According to DFT (r2SCAN), BaBiO(AsO4) (space group P-1) has an elastic constant C45 of 8.4 GPa, an elastic constant C46 of -0.3 GPa and an elastic constant C56 of 7.6 GPa.
According to DFT (r2SCAN), Sr2MgPt2Al (space group Ibam) has an elastic constant C44 of 28.0 GPa, an elastic constant C55 of 29.5 GPa and an elastic constant C66 of 29.6 GPa.
According to DFT (r2SCAN), In1 Ni2 Sc4 Si4 (space group C2/m) has an elastic constant C46 of 10.0 GPa.
According to r²SCAN+rVV10, C₄H₂Ag₂O₄ (space group P2₁/c) has an elastic constant C44 of 13.5 GPa, an elastic constant C55 of 15.6 GPa, an elastic constant C66 of 16.3 GPa, an elastic constant C15 of 6.7 GPa, an elastic constant C25 of 0.8 GPa and an elastic constant C35 of 5.2 GPa.
According to DFT (r2SCAN), Y4 Zn5 Zr1 (space group P4/mmm) has an elastic constant C11 of 104 GPa, an elastic constant C12 of 53.3 GPa, an elastic constant C13 of 56.8 GPa, an elastic constant C33 of 107 GPa, an elastic constant C44 of 53.2 GPa and an elastic constant C66 of 53.8 GPa.
According to r²SCAN+U, Ga2 Mo1 O6 V1 (space group C2/c) has an elastic constant C46 of -13.3 GPa.
According to DFT (r2SCAN), Ir2 P2 Sm1 (space group P4/nmm) has an elastic constant C11 of 281 GPa, an elastic constant C12 of 165 GPa, an elastic constant C13 of 142 GPa, an elastic constant C33 of 334 GPa, an elastic constant C44 of 91.4 GPa and an elastic constant C66 of 104 GPa.
At the DFT (r2SCAN) level, Ge4 Pt3 Ru1 Y2 (space group P4̄m2) shows an elastic constant C11 of 211 GPa, an elastic constant C12 of 119 GPa, an elastic constant C13 of 130 GPa, an elastic constant C33 of 200 GPa, an elastic constant C44 of 54.7 GPa and an elastic constant C66 of 69.1 GPa.
According to r²SCAN+rVV10, Ag1 Au1 Se3 Te1 (space group P2₁/m) has an elastic constant C46 of 6.7 GPa.
At the DFT (r2SCAN) level, In4 O12 Sn3 (space group P1) shows an elastic constant C11 of 245 GPa, an elastic constant C12 of 152 GPa, an elastic constant C13 of 144 GPa, an elastic constant C22 of 254 GPa, an elastic constant C23 of 140 GPa and an elastic constant C33 of 275 GPa.
At the DFT (r2SCAN) level, Al6 Sc2 Y1 (space group P6/mmm) shows an elastic constant C11 of 194 GPa, an elastic constant C12 of 45.6 GPa, an elastic constant C13 of 45.3 GPa, an elastic constant C33 of 127 GPa and an elastic constant C44 of 82.2 GPa.
According to DFT (r2SCAN), Nb1 Pd8 (space group I4/mmm) has an elastic constant C11 of 309 GPa, an elastic constant C12 of 111 GPa, an elastic constant C13 of 169 GPa, an elastic constant C33 of 247 GPa, an elastic constant C44 of 96.6 GPa and an elastic constant C66 of 35.7 GPa.
At the DFT (r2SCAN) level, Heusler Ni₂MnSb (space group Fm3̄m) shows an elastic constant C11 of 154 GPa, an elastic constant C12 of 147 GPa and an elastic constant C44 of 79.8 GPa.
According to DFT (r2SCAN), Ga4 La1 Zn2 (space group Cmmm) has an elastic constant C11 of 102 GPa, an elastic constant C12 of 57.9 GPa, an elastic constant C13 of 53.5 GPa, an elastic constant C22 of 126 GPa, an elastic constant C23 of 60.5 GPa and an elastic constant C33 of 94.3 GPa.
At the DFT (r2SCAN) level, Ba1 Ga1 Ge1 In2 (space group Imm2) shows an elastic constant C44 of 28.0 GPa, an elastic constant C55 of 35.1 GPa and an elastic constant C66 of 22.3 GPa.
At the DFT (r2SCAN) level, Nb3 Ta4 (space group R3̄m) shows an elastic constant C11 of 264 GPa, an elastic constant C12 of 151 GPa, an elastic constant C13 of 161 GPa, an elastic constant C33 of 248 GPa, an elastic constant C44 of 54.4 GPa and an elastic constant C14 of -3.7 GPa.